DFT results

PdAu (R-3m); LDA; heat of formation: -0.05 eV per atom
ordered Ba₀.₅Sr₀.₅TiO₃ (Amm2), substitutional Ta on the Ti site (TaTi), 1 in every 6 substituted; PET-OMat-S (machine-learned potential); substitution energy: 0.35 eV
AlCuTa (Amm2), neutral Al monovacancy (VAl) (next to 2 Al, 4 Cu and 6 Ta), supercell of 36 atoms; r2SCAN; N(E) within ~0.4 eV of EF: 0.633 states/eV per atom
GaSe, two-dimensional (2D) nanosheet; PBE; average in-plane Young's modulus of the sheet: 66.10 N/m
HgZnCd₂Mg₂Te₆ (C2); r2SCAN; CBM effective mass: 0.12 m_e
Nb2WMoSe8 (Pmm2), neutral Nb vacancy (site 2 of 2), 24-atom cell, from the pure elements; SevenNet-l3i5 (machine-learned potential) (remark: doubtful: it includes the strain energy of another functional's geometry); E_f: 3.91 eV
GeSi3C3Sn (Pm); LDA (remark: doubtful: it includes the strain energy of another functional's geometry); heat of formation: 0.30 eV per atom
CrSBr (Pmmn), sheet, 1 layer; MS2; magnetization M: 1.00 μB/atom